Relaxed structures from a DFT study of interstitial Li in Al7BN8 (Cm)

They can include metastable forms and reference structures, such as a clean host or a free molecule. Learned potentials proposed many of the starting structures, and made any amorphous part.

A periodic cell (Al42B6LiN48, charge +1), relaxed in r2SCAN with forces of up to 0.27 eV/Å left:
97
Lattice="9.7657 0 0.0055 4.8829 -9.1373 0.0027 -0.0177 0 -10.5579" pbc="T T T"
N 8.021 -9.112 -10.535
Al 9.891 -9.118 -10.525
Al 4.991 -6.095 -10.538
N 12.859 -6.097 -10.497
N 8.009 -3.075 -10.535
Al 9.885 -3.055 -10.519
Al 12.342 -7.768 -9.804
N 5.515 -7.642 -9.68
Al 7.373 -7.626 -9.655
Al 2.553 -4.491 -9.719
N 10.418 -7.561 -9.603
N 10.425 -4.611 -9.591
N 5.425 -4.531 -9.626
Al 7.324 -4.541 -9.647
Al 7.387 -1.579 -9.644
N 5.508 -1.523 -9.628
N 10.367 -1.503 -9.624
Al 2.483 -1.447 -9.636
Li 11.523 -6.207 -8.569
N 12.867 -7.814 -8.05
Al 4.932 -7.656 -7.91
Al 4.955 -1.513 -7.852
N 7.912 -7.726 -7.798
Al 9.802 -7.671 -7.82
Al 4.938 -4.585 -7.831
N 7.871 -4.465 -7.805
Al 9.758 -4.484 -7.842
N 7.895 -1.725 -7.788
Al 9.809 -1.51 -7.849
N 3.04 -1.373 -7.803
N 2.983 -4.671 -7.732
B 7.321 -9.127 -6.984
N 5.487 -6.125 -7.012
Al 7.334 -6.103 -6.982
N 5.675 -3.053 -7.005
Al 2.47 -2.959 -6.956
B 7.316 -3.048 -7.003
N 10.402 -3.015 -6.976
Al 7.375 -0.053 -7.024
N 0.838 0 -7.015
N 5.531 -0.011 -6.969
N 10.587 -6.01 -6.946
B 12.1 -5.686 -6.693
N 7.854 -9.111 -5.391
N 12.718 -5.998 -5.353
N 7.844 -3.042 -5.403
Al 4.997 -9.117 -5.267
Al 9.75 -9.127 -5.259
N 12.884 -9.109 -5.281
Al 4.877 -6.067 -5.281
N 7.976 -6.074 -5.258
Al 9.738 -3.02 -5.26
Al 9.833 -6.066 -5.197
N 3.114 -3.011 -5.24
Al 4.995 -3.024 -5.246
N 5.469 -7.566 -4.365
Al 7.353 -7.566 -4.359
N 10.366 -7.617 -4.354
Al 12.24 -7.635 -4.369
N 5.476 -4.575 -4.354
Al 7.355 -4.579 -4.361
Al 2.482 -1.515 -4.357
N 5.488 -1.482 -4.353
Al 7.367 -1.476 -4.393
N 10.371 -1.526 -4.358
Al 2.473 -4.452 -4.286
N 10.362 -4.516 -4.333
Al 4.954 -7.615 -2.583
Al 9.84 -7.593 -2.571
Al 9.824 -4.565 -2.558
Al 4.964 -4.542 -2.568
Al 4.958 -1.523 -2.577
Al 9.837 -1.501 -2.583
N 7.92 -1.406 -2.566
N 12.804 -7.724 -2.532
N 7.921 -7.467 -2.521
N 7.913 -4.692 -2.52
N 3.044 -4.414 -2.48
N 3.039 -1.635 -2.521
B 7.353 -0.044 -1.764
N 5.562 -9.13 -1.739
Al 7.396 -9.118 -1.706
N 10.591 -9.129 -1.732
N 5.701 -6.079 -1.734
B 7.335 -6.079 -1.725
N 10.426 -6.079 -1.706
Al 12.265 -6.083 -1.695
B 2.459 -3.005 -1.724
N 5.555 -3.03 -1.712
Al 7.392 -3.038 -1.711
N 10.591 -3.032 -1.718
N 7.908 -0.102 -0.245
N 7.87 -6.072 -0.117
N 3.009 -2.974 -0.132
Al 9.762 -6.082 -0.001
Al 4.908 -3.004 -0.002
Al 0.041 -0.018 -0.028

A periodic cell (Al42B6LiN48, charge -1), relaxed in r2SCAN with forces of up to 0.26 eV/Å left:
97
Lattice="9.7657 0 0.0055 4.8829 -9.1373 0.0027 -0.0177 0 -10.5579" pbc="T T T"
Al 5.046 -6.072 -10.551
N 8.011 -9.106 -10.522
Al 9.715 -6.113 -10.529
N 12.918 -6.066 -10.538
N 7.981 -3.094 -10.486
Al 9.868 -3.048 -10.537
Al 5.003 -0.008 -10.532
Al 2.477 -4.59 -9.654
N 10.376 -4.579 -9.655
Al 2.47 -1.47 -9.653
Al 7.468 -1.453 -9.726
N 10.346 -1.484 -9.651
N 5.52 -7.615 -9.643
N 10.401 -7.615 -9.644
Al 12.27 -7.554 -9.64
Al 7.444 -7.524 -9.572
Al 7.532 -4.821 -9.597
N 5.543 -4.53 -9.61
N 5.536 -1.567 -9.625
Li 6.513 -3.084 -8.683
Al 4.984 -7.622 -7.863
Al 9.741 -7.568 -7.886
Al 9.741 -4.61 -7.885
Al 9.811 -1.548 -7.859
N 12.817 -7.473 -7.801
N 3.019 -4.711 -7.807
Al 4.91 -4.627 -7.838
N 7.899 -1.563 -7.834
N 3.003 -1.468 -7.817
Al 4.887 -1.45 -7.843
N 7.859 -7.95 -7.709
N 7.854 -4.219 -7.684
Al 7.442 -6.097 -7.185
N 10.395 -9.091 -7
Al 12.237 -9.093 -6.991
N 5.563 -6.105 -7.011
N 10.604 -6.092 -7.011
B 12.211 -6.096 -7.009
Al 2.464 -3.082 -6.992
N 10.391 -3.077 -7.011
N 5.641 -3.006 -7.007
B 2.432 -0.062 -6.983
N 0.785 -0.044 -7.008
B 7.372 -2.997 -6.866
N 12.759 -6.09 -5.401
N 7.858 -2.992 -5.358
N 2.967 -0.052 -5.382
Al 9.746 -9.126 -5.281
N 12.875 -9.131 -5.253
Al 4.896 -6.099 -5.305
N 8.009 -6.091 -5.349
Al 9.879 -6.093 -5.279
N 3.103 -3.053 -5.257
Al 4.974 -3.032 -5.258
Al 9.765 -3.049 -5.282
Al 0.103 -0.013 -5.268
N 5.491 -7.598 -4.386
Al 7.375 -7.591 -4.449
N 10.379 -7.631 -4.364
Al 12.254 -7.631 -4.377
N 5.49 -4.585 -4.391
Al 7.374 -4.608 -4.43
N 10.375 -4.551 -4.365
Al 2.486 -4.55 -4.376
Al 2.476 -1.566 -4.353
N 5.481 -1.49 -4.355
N 10.361 -1.554 -4.348
Al 7.36 -1.466 -4.336
Al 4.958 -7.622 -2.609
Al 9.835 -7.595 -2.589
N 7.922 -7.509 -2.62
N 7.921 -4.678 -2.602
Al 4.953 -4.557 -2.612
Al 9.835 -4.588 -2.587
Al 4.951 -1.531 -2.578
Al 9.838 -1.508 -2.571
N 12.803 -7.737 -2.537
N 3.037 -4.438 -2.534
N 3.034 -1.654 -2.511
N 7.919 -1.394 -2.496
N 5.687 -6.085 -1.791
B 7.352 -6.108 -1.831
N 5.56 -9.125 -1.737
Al 7.401 -9.108 -1.707
N 10.593 -9.136 -1.735
B 12.235 -9.118 -1.733
N 10.433 -6.093 -1.708
Al 12.272 -6.087 -1.699
N 5.544 -3.052 -1.732
Al 7.386 -3.083 -1.687
B 2.458 -3.037 -1.723
N 10.583 -3.044 -1.737
N 7.862 -6.131 -0.38
N 12.797 -9.082 -0.159
N 2.993 -3.033 -0.127
Al 4.938 -9.091 -0.013
Al 4.888 -3.057 -0.022

A periodic cell (Al42B6LiN48, atomic moments summing to 0.4 μB), relaxed in r2SCAN with forces of up to 0.21 eV/Å left:
97
Lattice="9.7657 0 0.0055 4.8829 -9.1373 0.0027 -0.0177 0 -10.5579" pbc="T T T"
Al 9.882 -9.124 -10.523
Al 4.987 -6.089 -10.533
N 12.858 -6.063 -10.479
N 8.019 -3.07 -10.533
Al 4.858 -3.012 -10.541
Al 9.902 -3.049 -10.528
N 3.131 -0.004 -10.526
Al 12.341 -7.754 -9.805
N 5.518 -7.639 -9.683
Al 7.378 -7.638 -9.654
N 10.417 -7.563 -9.608
N 10.426 -4.599 -9.589
N 5.45 -4.541 -9.629
Al 7.34 -4.544 -9.645
Al 2.58 -4.402 -9.642
Al 7.387 -1.577 -9.64
Al 2.515 -1.524 -9.601
N 5.509 -1.521 -9.629
N 10.378 -1.501 -9.624
Li 11.593 -6.214 -8.536
N 12.881 -7.864 -8.07
Al 4.926 -7.649 -7.911
Al 4.918 -1.531 -7.859
N 7.914 -7.686 -7.8
Al 9.802 -7.67 -7.822
Al 4.899 -4.565 -7.843
N 7.886 -4.457 -7.801
Al 9.775 -4.491 -7.839
N 7.905 -1.734 -7.786
Al 9.827 -1.508 -7.847
N 2.974 -4.818 -7.659
N 3.02 -1.254 -7.744
Al 2.514 -2.974 -7.074
N 5.711 -9.116 -7.005
B 7.325 -9.098 -6.976
N 5.484 -6.109 -7.013
Al 7.332 -6.084 -6.981
N 5.689 -3.053 -7.002
B 7.326 -3.05 -7.006
N 10.425 -3.02 -6.988
Al 7.375 -0.067 -7.029
N 5.528 -0.02 -6.977
N 10.571 -6.04 -6.933
B 12.087 -5.733 -6.642
N 7.855 -9.085 -5.375
N 7.857 -3.042 -5.401
Al 4.991 -9.107 -5.269
Al 9.749 -9.128 -5.263
N 12.879 -9.111 -5.275
Al 4.868 -6.068 -5.281
N 12.706 -6.028 -5.305
N 3.11 -3.014 -5.293
Al 4.988 -3.025 -5.258
Al 9.754 -3.018 -5.276
N 7.97 -6.069 -5.247
Al 9.824 -6.073 -5.192
N 5.465 -7.561 -4.356
N 5.474 -4.572 -4.355
Al 7.352 -4.573 -4.36
Al 2.481 -1.513 -4.402
N 5.489 -1.486 -4.355
Al 7.368 -1.482 -4.392
N 10.368 -1.52 -4.369
Al 7.348 -7.56 -4.347
N 10.358 -7.622 -4.342
Al 12.232 -7.646 -4.346
N 10.357 -4.517 -4.341
Al 2.471 -4.45 -4.314
Al 4.946 -7.613 -2.576
Al 9.832 -7.593 -2.561
Al 9.817 -4.561 -2.565
Al 4.957 -4.537 -2.569
N 3.033 -1.624 -2.57
Al 4.949 -1.525 -2.579
Al 9.832 -1.499 -2.594
N 7.914 -1.402 -2.562
N 12.796 -7.719 -2.514
N 7.914 -7.469 -2.508
N 7.906 -4.69 -2.52
N 3.039 -4.419 -2.522
B 2.462 -3.007 -1.767
B 7.353 -0.042 -1.753
N 5.558 -9.131 -1.741
Al 7.395 -9.135 -1.701
N 10.586 -9.129 -1.731
N 5.697 -6.076 -1.732
B 7.337 -6.081 -1.715
N 10.424 -6.072 -1.71
Al 12.264 -6.058 -1.681
N 5.548 -3.027 -1.704
Al 7.387 -3.037 -1.704
N 10.576 -3.029 -1.746
N 2.989 -2.982 -0.26
N 7.908 -0.093 -0.242
N 7.882 -6.079 -0.116
Al 9.779 -6.072 0.006
Al 0.048 -0.021 -0.023

A periodic cell (Al42B6LiN48, charge -3), relaxed in r2SCAN with forces of up to 0.28 eV/Å left:
97
Lattice="9.7657 0 0.0055 4.8829 -9.1373 0.0027 -0.0177 0 -10.5579" pbc="T T T"
N 7.99 -9.09 -10.502
N 7.958 -3.108 -10.467
Al 9.844 -3.035 -10.534
Al 4.981 -0.022 -10.529
N 10.392 -7.616 -9.665
Al 12.269 -7.558 -9.713
Al 2.476 -4.587 -9.726
N 10.366 -4.577 -9.676
Al 7.457 -1.474 -9.688
N 5.52 -7.611 -9.641
Al 7.443 -7.499 -9.561
Al 7.531 -4.841 -9.59
N 5.539 -4.539 -9.607
N 5.526 -1.577 -9.606
Al 2.458 -1.452 -9.623
N 10.333 -1.478 -9.632
Li 6.489 -3.114 -8.671
Al 4.974 -7.615 -7.864
Al 9.744 -7.577 -7.898
N 12.811 -7.496 -7.885
N 3.009 -4.695 -7.89
Al 9.746 -4.602 -7.897
Al 4.892 -4.643 -7.836
N 7.897 -1.572 -7.794
N 2.998 -1.464 -7.786
Al 4.883 -1.456 -7.826
Al 9.813 -1.546 -7.84
N 7.864 -7.955 -7.702
N 7.861 -4.215 -7.678
Al 7.431 -6.096 -7.178
N 10.575 -6.093 -7.061
B 12.215 -6.099 -7.091
N 10.401 -9.091 -7
Al 12.245 -9.062 -6.972
N 5.552 -6.109 -6.987
Al 2.474 -3.112 -6.975
N 10.397 -3.08 -7.007
N 5.63 -3.01 -7.004
B 2.445 -0.069 -6.964
N 0.784 -0.041 -7
B 7.4 -2.977 -6.865
N 12.728 -6.092 -5.634
N 8.027 -6.089 -5.352
N 7.878 -2.978 -5.355
N 2.985 -0.062 -5.374
Al 9.77 -9.116 -5.267
Al 4.833 -6.097 -5.252
Al 9.912 -6.092 -5.29
Al 9.793 -3.059 -5.264
Al 4.971 -3.037 -5.25
Al 0.1 -0.006 -5.256
N 12.875 -9.083 -5.228
N 3.102 -3.101 -5.23
N 5.516 -7.612 -4.39
Al 7.388 -7.589 -4.44
N 10.405 -7.623 -4.369
N 5.519 -4.567 -4.399
Al 7.388 -4.605 -4.423
N 10.404 -4.56 -4.367
Al 12.328 -7.483 -4.295
Al 2.564 -4.698 -4.289
Al 2.484 -1.588 -4.338
N 10.364 -1.55 -4.341
N 5.484 -1.492 -4.349
Al 7.368 -1.441 -4.323
Al 4.866 -7.558 -2.633
Al 9.878 -7.606 -2.592
N 7.951 -7.496 -2.617
N 7.949 -4.687 -2.599
Al 4.855 -4.623 -2.64
Al 9.877 -4.573 -2.589
Al 4.933 -1.554 -2.569
Al 9.82 -1.484 -2.561
N 3.023 -1.576 -2.5
N 7.909 -1.467 -2.484
N 12.751 -7.952 -2.441
N 2.98 -4.212 -2.423
Al 12.354 -6.083 -1.914
N 5.731 -6.085 -1.773
B 7.376 -6.104 -1.835
N 5.541 -9.084 -1.742
Al 7.386 -9.061 -1.704
N 10.474 -6.091 -1.736
N 5.524 -3.093 -1.738
Al 7.369 -3.124 -1.687
B 2.453 -2.96 -1.696
N 10.55 -2.996 -1.714
B 7.346 -0.06 -1.706
N 5.681 -0.046 -1.716
N 7.895 -6.128 -0.383
N 12.79 -9.134 -0.121
N 12.933 -6.068 -0.069
N 2.984 -2.977 -0.083
Al 4.927 -9.087 -0.017
Al 5.056 -6.075 -0.009
Al 9.767 -6.112 -0.02
Al 4.876 -3.064 -0.025

A periodic cell (Al42B6LiN48, charge -2, atomic moments summing to 0.4 μB), relaxed in r2SCAN with forces of up to 0.26 eV/Å left:
97
Lattice="9.7657 0 0.0055 4.8829 -9.1373 0.0027 -0.0177 0 -10.5579" pbc="T T T"
N 7.999 -9.098 -10.51
N 7.97 -3.101 -10.475
Al 9.856 -3.043 -10.537
Al 4.99 -0.016 -10.531
N 10.396 -7.616 -9.656
Al 12.269 -7.554 -9.681
Al 2.478 -4.588 -9.693
N 10.371 -4.578 -9.666
Al 7.462 -1.465 -9.705
N 5.518 -7.611 -9.643
Al 7.442 -7.511 -9.566
Al 7.533 -4.832 -9.593
N 5.54 -4.534 -9.608
N 5.531 -1.573 -9.613
Al 2.462 -1.46 -9.635
N 10.337 -1.482 -9.64
Li 6.498 -3.099 -8.677
Al 4.978 -7.619 -7.865
Al 9.741 -7.573 -7.893
N 3.013 -4.704 -7.853
Al 9.744 -4.607 -7.892
N 12.813 -7.485 -7.848
Al 4.9 -4.634 -7.836
N 7.897 -1.569 -7.81
N 2.998 -1.465 -7.798
Al 4.882 -1.454 -7.833
Al 9.812 -1.547 -7.847
N 7.86 -7.952 -7.704
N 7.857 -4.218 -7.681
Al 7.435 -6.097 -7.182
B 12.214 -6.099 -7.054
N 10.398 -9.091 -7.001
Al 12.241 -9.077 -6.98
N 5.556 -6.107 -7
N 10.587 -6.094 -7.037
Al 2.47 -3.099 -6.983
N 10.394 -3.079 -7.009
N 5.636 -3.007 -7.005
B 2.438 -0.067 -6.972
N 0.784 -0.042 -7.002
B 7.389 -2.985 -6.867
N 12.743 -6.092 -5.538
N 8.018 -6.089 -5.351
N 7.869 -2.985 -5.356
N 2.977 -0.057 -5.376
Al 9.759 -9.122 -5.274
Al 4.866 -6.096 -5.28
Al 9.895 -6.092 -5.285
Al 9.781 -3.055 -5.272
Al 4.971 -3.033 -5.255
Al 0.101 -0.011 -5.26
N 12.874 -9.104 -5.239
N 3.101 -3.08 -5.241
N 5.502 -7.604 -4.389
Al 7.381 -7.59 -4.445
N 10.394 -7.627 -4.367
N 5.503 -4.574 -4.395
Al 7.381 -4.606 -4.428
N 10.392 -4.556 -4.365
N 5.483 -1.492 -4.352
Al 12.293 -7.557 -4.337
Al 2.528 -4.626 -4.332
Al 2.48 -1.577 -4.345
N 10.363 -1.552 -4.343
Al 7.365 -1.454 -4.329
Al 4.913 -7.59 -2.621
Al 9.856 -7.601 -2.591
N 7.937 -7.502 -2.619
N 7.935 -4.683 -2.602
Al 4.905 -4.589 -2.624
Al 9.856 -4.581 -2.587
Al 4.942 -1.542 -2.573
Al 9.828 -1.496 -2.564
N 12.777 -7.864 -2.48
N 3.008 -4.3 -2.466
N 3.029 -1.609 -2.505
N 7.914 -1.435 -2.489
N 5.71 -6.086 -1.781
B 7.368 -6.106 -1.833
Al 12.32 -6.083 -1.814
N 5.55 -9.103 -1.739
Al 7.393 -9.083 -1.704
N 10.459 -6.093 -1.725
N 5.535 -3.073 -1.735
Al 7.379 -3.105 -1.685
B 2.458 -2.996 -1.709
N 10.566 -3.019 -1.726
N 5.694 -0.023 -1.726
B 7.351 -0.023 -1.718
N 7.882 -6.13 -0.382
N 12.792 -9.111 -0.139
N 2.988 -3 -0.102
Al 4.932 -9.091 -0.014
Al 5.06 -6.072 -0.002
Al 9.754 -6.112 0.002
N 12.933 -6.066 -0.032
Al 4.881 -3.06 -0.024

A periodic cell (Al42B6LiN48, charge +1), relaxed in r2SCAN with forces of up to 0.15 eV/Å left:
97
Lattice="9.7657 0 0.0055 4.8829 -9.1373 0.0027 -0.0177 0 -10.5579" pbc="T T T"
Al 4.996 -6.083 -10.541
Al 4.857 -3.054 -10.547
N 7.991 -3.066 -10.518
Al 9.866 -3.064 -10.521
Al 4.944 -0.016 -10.495
N 5.464 -7.65 -9.671
Al 7.352 -7.648 -9.654
Al 12.231 -7.59 -9.661
Al 2.48 -4.607 -9.669
Al 2.462 -1.498 -9.658
N 10.344 -1.495 -9.661
N 10.359 -7.609 -9.639
Al 7.361 -4.558 -9.631
N 10.367 -4.601 -9.635
N 5.484 -4.547 -9.635
N 5.469 -1.559 -9.618
Al 7.343 -1.614 -9.577
Al 4.938 -7.603 -7.887
Al 9.833 -7.625 -7.855
Al 4.937 -4.578 -7.866
Al 9.823 -4.559 -7.86
Al 9.828 -1.537 -7.87
N 7.911 -7.747 -7.815
N 12.794 -7.509 -7.822
N 3.021 -4.68 -7.84
N 7.906 -4.443 -7.795
N 7.911 -1.655 -7.764
Al 4.935 -1.514 -7.841
N 3.021 -1.391 -7.819
N 0.815 -0.001 -7.057
Al 12.271 -9.132 -6.954
N 5.536 -6.094 -7.022
Al 7.374 -6.099 -6.99
N 10.576 -6.084 -7.028
B 12.213 -6.042 -7.028
N 5.693 -3.05 -7.01
B 7.323 -3.067 -6.994
Al 2.483 -3.043 -7.004
N 10.409 -3.044 -6.998
B 2.454 -0.005 -7.032
N 5.546 0 -6.987
N 12.743 -6.029 -5.508
N 7.847 -3.06 -5.391
N 2.98 -0.011 -5.427
Al 5.068 -9.128 -5.305
Al 4.879 -6.099 -5.304
N 8.021 -6.081 -5.269
Al 9.882 -6.076 -5.272
Al 4.985 -3.058 -5.266
Al 9.749 -3.052 -5.283
N 3.118 -3.033 -5.277
Al 4.87 -0.001 -5.284
N 12.908 -9.118 -5.177
Al 12.236 -7.491 -4.465
N 5.574 -7.589 -4.412
Al 7.434 -7.592 -4.394
N 10.373 -7.633 -4.366
N 5.478 -4.603 -4.355
Al 7.365 -4.616 -4.364
Al 2.498 -4.52 -4.379
N 10.383 -4.541 -4.357
Al 2.484 -1.547 -4.39
N 5.463 -1.507 -4.352
Al 7.313 -1.54 -4.402
N 10.347 -1.545 -4.346
Li 13.461 -9.022 -3.22
N 13.011 -7.286 -2.809
Al 9.876 -7.619 -2.575
Al 5.094 -7.424 -2.63
Al 9.854 -4.607 -2.581
Al 4.932 -4.536 -2.579
Al 4.891 -1.566 -2.589
N 7.943 -7.495 -2.524
N 7.948 -4.704 -2.522
N 3.027 -4.344 -2.515
N 2.991 -1.618 -2.534
Al 9.936 -1.59 -2.54
N 7.887 -1.434 -2.46
N 5.469 -9.084 -1.794
Al 7.349 -9.111 -1.724
N 10.451 -6.111 -1.713
N 5.785 -6.006 -1.707
B 7.38 -6.049 -1.689
Al 12.297 -6.016 -1.742
B 2.465 -3.056 -1.718
Al 7.369 -3.123 -1.677
N 10.593 -3.082 -1.708
N 5.535 -3.038 -1.712
N 5.71 -0.077 -1.695
B 7.167 -0.411 -1.466
N 7.893 -6.095 -0.111
N 2.981 -3.042 -0.127
N 7.822 -0.081 -0.124
Al 9.786 -6.1 0.004
N 12.906 -6.105 0.002
N 3.1 -0.004 0.002
Al 9.746 -0.002 -0.036

A periodic cell (Al42B6LiN48, charge +1), relaxed in r2SCAN with forces of up to 0.14 eV/Å left:
97
Lattice="9.7657 0 0.0055 4.8829 -9.1373 0.0027 -0.0177 0 -10.5579" pbc="T T T"
N 8.018 -9.114 -10.535
Al 9.897 -9.12 -10.526
Al 4.992 -6.091 -10.544
N 12.866 -6.092 -10.516
N 8.018 -3.069 -10.535
Al 9.896 -3.066 -10.526
Al 12.351 -7.693 -9.718
Al 2.586 -4.488 -9.724
N 5.453 -7.649 -9.643
Al 7.339 -7.644 -9.649
N 10.419 -7.565 -9.606
N 10.419 -4.619 -9.605
N 5.455 -4.534 -9.644
Al 7.34 -4.54 -9.649
Al 7.379 -1.582 -9.642
Al 2.496 -1.464 -9.646
N 5.5 -1.532 -9.633
N 10.383 -1.516 -9.63
Li 11.312 -6.089 -8.668
Al 4.945 -7.604 -7.853
Al 4.945 -4.579 -7.855
Al 4.948 -1.521 -7.856
Al 9.832 -1.526 -7.853
N 7.883 -7.743 -7.805
Al 9.769 -7.683 -7.828
N 12.783 -7.482 -7.808
N 3.02 -4.694 -7.821
Al 9.769 -4.501 -7.827
N 7.884 -4.44 -7.805
N 7.914 -1.649 -7.802
N 3.03 -1.396 -7.804
N 5.692 -9.136 -7.012
N 5.524 -6.091 -6.995
Al 7.361 -6.091 -6.98
N 10.551 -6.093 -6.998
Al 2.487 -3.042 -6.987
N 5.693 -3.047 -7.013
B 7.315 -3.041 -6.992
N 10.414 -3.03 -6.979
B 2.433 -0.006 -6.996
N 5.531 -0.017 -6.982
Al 7.369 -0.005 -6.982
B 12.253 -6.101 -6.89
N 7.853 -9.136 -5.407
N 12.748 -6.094 -5.389
N 7.854 -3.049 -5.406
N 12.894 -9.136 -5.258
Al 4.892 -6.092 -5.27
N 8.001 -6.093 -5.259
N 3.128 -3.049 -5.265
Al 5.005 -3.045 -5.254
Al 9.753 -3.041 -5.264
Al 0.122 -0.003 -5.256
Al 4.87 -0.007 -5.268
Al 9.87 -6.093 -5.238
Al 12.257 -7.66 -4.353
N 5.492 -7.592 -4.358
Al 7.371 -7.585 -4.366
N 10.378 -7.64 -4.358
N 5.492 -4.592 -4.358
Al 7.371 -4.601 -4.366
Al 2.491 -4.525 -4.36
N 10.378 -4.546 -4.358
Al 2.492 -1.554 -4.378
N 5.496 -1.499 -4.358
Al 7.375 -1.494 -4.374
N 10.378 -1.549 -4.354
Al 4.963 -7.631 -2.58
Al 9.842 -7.605 -2.582
Al 4.963 -4.554 -2.58
Al 9.841 -4.579 -2.582
Al 4.965 -1.533 -2.583
Al 9.847 -1.514 -2.579
N 12.81 -7.745 -2.512
N 7.925 -7.482 -2.522
N 7.924 -4.702 -2.523
N 3.044 -4.439 -2.518
N 3.045 -1.647 -2.537
N 7.928 -1.4 -2.533
Al 7.4 -9.135 -1.711
N 10.598 -9.135 -1.729
N 5.705 -6.092 -1.737
B 7.335 -6.092 -1.732
N 10.427 -6.092 -1.717
Al 12.265 -6.092 -1.704
B 2.466 -3.022 -1.749
N 5.563 -3.043 -1.726
Al 7.4 -3.049 -1.71
N 10.598 -3.049 -1.729
N 0.679 -0.004 -1.727
B 7.348 -0.023 -1.746
N 3.02 -2.983 -0.161
N 7.902 -0.062 -0.157
N 7.854 -6.092 -0.113
Al 9.744 -6.092 -0.023
Al 4.917 -3.014 -0.017
Al 0.034 -0.033 -0.019

A periodic cell (Al42B6LiN48, charge -1), relaxed in r2SCAN with forces of up to 0.23 eV/Å left:
97
Lattice="9.7657 0 0.0055 4.8829 -9.1373 0.0027 -0.0177 0 -10.5579" pbc="T T T"
Al 4.877 -9.131 -10.521
N 7.987 -9.101 -10.48
Al 9.863 -9.131 -10.506
Al 4.963 -6.124 -10.49
Al 9.686 -6.1 -10.517
N 12.868 -6.086 -10.517
N 7.97 -3.112 -10.536
Al 9.863 -3.052 -10.526
Al 4.89 -3.049 -10.527
N 5.54 -4.571 -9.656
N 5.499 -7.638 -9.608
N 10.368 -7.597 -9.626
Al 12.236 -7.584 -9.615
Al 2.466 -4.593 -9.623
N 10.356 -4.584 -9.636
Al 7.367 -1.576 -9.62
Al 2.48 -1.476 -9.604
N 5.484 -1.545 -9.626
N 10.357 -1.508 -9.621
Al 7.425 -7.522 -9.491
Al 7.473 -4.713 -9.42
Al 9.751 -7.58 -7.854
Al 4.981 -4.559 -7.853
Al 9.764 -4.585 -7.853
Al 4.97 -7.611 -7.829
N 12.807 -7.46 -7.783
N 3.046 -4.696 -7.796
N 7.904 -1.562 -7.799
N 3.02 -1.453 -7.775
Al 4.928 -1.484 -7.842
Al 9.812 -1.541 -7.837
N 7.868 -7.934 -7.654
N 7.882 -4.218 -7.646
Al 7.439 -6.085 -7.123
N 10.401 -9.102 -6.981
Al 12.241 -9.086 -6.976
N 5.561 -6.081 -7.003
N 10.598 -6.084 -6.995
B 12.222 -6.087 -6.994
Al 2.486 -3.073 -6.966
N 10.413 -3.062 -6.99
N 5.668 -2.993 -7.002
B 7.339 -2.945 -6.952
N 0.79 -0.033 -6.984
B 2.444 -0.062 -6.949
N 12.765 -6.082 -5.39
N 7.85 -2.934 -5.413
Al 9.744 -9.125 -5.264
Al 4.901 -6.082 -5.295
N 8.004 -6.06 -5.279
Al 9.879 -6.069 -5.253
Al 4.999 -3.021 -5.257
Al 9.748 -3.035 -5.272
Al 0.101 -0.002 -5.252
N 2.966 -0.04 -5.341
N 12.878 -9.09 -5.243
N 3.127 -3.043 -5.233
N 5.478 -7.588 -4.353
Al 7.354 -7.579 -4.427
Al 12.235 -7.608 -4.361
N 5.501 -4.578 -4.373
Al 2.503 -4.543 -4.369
Al 7.396 -4.503 -4.424
N 10.412 -4.532 -4.371
Al 7.368 -1.438 -4.36
N 10.351 -7.62 -4.336
Al 2.482 -1.567 -4.335
N 5.487 -1.483 -4.327
N 10.365 -1.542 -4.328
N 8.026 -4.213 -2.729
Al 4.893 -7.658 -2.598
N 7.879 -7.606 -2.558
Al 9.827 -7.583 -2.558
Al 4.946 -4.551 -2.623
Al 9.826 -4.5 -2.604
Al 4.953 -1.532 -2.555
Al 9.845 -1.498 -2.561
N 12.764 -7.68 -2.504
N 3.052 -4.44 -2.508
N 3.046 -1.681 -2.483
N 7.929 -1.206 -2.516
Al 7.454 -2.792 -1.756
N 5.54 -9.127 -1.695
N 10.569 -9.117 -1.713
B 12.223 -9.069 -1.708
N 5.702 -6.162 -1.747
Al 12.226 -6.052 -1.68
N 10.379 -6.046 -1.71
N 5.589 -3.062 -1.7
B 2.471 -3.034 -1.682
N 10.624 -3.016 -1.708
B 7.22 -6.607 -1.639
Al 2.494 -0.079 -1.649
Li 6.868 -4.701 -1.093
N 7.835 -6.171 -0.384
N 12.755 -9.128 -0.103
N 3.008 -3.043 -0.093
